First-principles data

At the HSE06-D3(BJ)//r2SCAN+rVV10 level, trimethylindium adsorbed on a full inhibitor layer of butanethiol (bound by BuSH + OH* → C4H9S* + H2O; 3.3 per nm²) on amorphous HfO2 with 6.7 OH per nm² (1.19 nm² cell) (remark: not checked against measurements; one patch of a glass that a learned potential made) shows a molecular adsorption energy (negative if bound) of -0.96 eV. At the optB88-vdW//r2SCAN+rVV10 level, RuO4 adsorbed on O-precovered W(110) (θ = 0.5 ML, threefold hollows, 2×1 structure) (1.13 nm² supercell) (remark: not checked against measurements; a bond of the adsorbed molecule is much longer than in the gas; includes a rearrangement of the surface) shows a molecular adsorption energy (negative if bound) of -6.54 eV. According to RPBE//r2SCAN+rVV10, H2O adsorbed on a full inhibitor layer of isopropanol (bound by iPrOH → C3H7O* + ½ H2; 3.4 per nm²) on clean Cu(111) (1.48 nm² supercell) (remark: r2SCAN+rVV10 missed its lab check on layers' densities and losses) has a molecular adsorption energy (negative if bound) of 0.16 eV. At the rev-vdW-DF2//r2SCAN+rVV10 level, bis(ethylcyclopentadienyl)ruthenium adsorbed on a full inhibitor layer of (dimethylamino)dimethyl(octyl)silane (bound by SiMe2(nOct)(NMe2) → SiC12H28N* + ½ H2; 1.9 per nm²), less one molecule per cell, on clean Ru(0001) (1.57 nm² supercell) (remark: not checked against measurements; the reference layer relaxed to a lower form) shows a molecular adsorption energy (negative if bound) of -1.05 eV.